Computed values

* Zr$_{2}$Co$_{2}$In (P4/mbm), dilute Fe solute: r2SCAN meta-GGA (remark: it replaces Co) enthalpy of dissolution per solute atom at saturation 0.72 eV, ΔV 2.2 Å³ per solute atom, magnetic moment m of the solute 2.4 Bohr magnetons
* ordered Hf$_{0.5}$Zr$_{0.5}$Se$_{2}$ (100) surface (C2/m), 2 Se termination above HfZr: r²SCAN+rVV10 shift of the outer Se atoms toward the vacuum, relative to the slab midplane 0.01 Å
* bonshtedtite (Na$_{3}$Fe(CO$_{3}$)(PO$_{4}$)), (010)-oriented surface, a half layer of Na termination above O: r²SCAN+U surface energy per unit area 0.47 J m⁻²
* Cu$_{2}$SiS$_{3}$ (Cmc2$_{1}$), interstitial S (S$_\text{i}$): DD-RSH-CAM (remark: further charges may be stable) (0/2-) thermodynamic transition level above the valence band edge 2.19 eV, (0/2-) thermodynamic transition level below the conduction band edge 0.82 eV